DFT results

[HSE12] SnIn2NiO6 (space group No. 146): computed Eg = 3.4 eV
[EAM (force field)] AlAg8 (space group No. 12): volume = 17 A^3/atom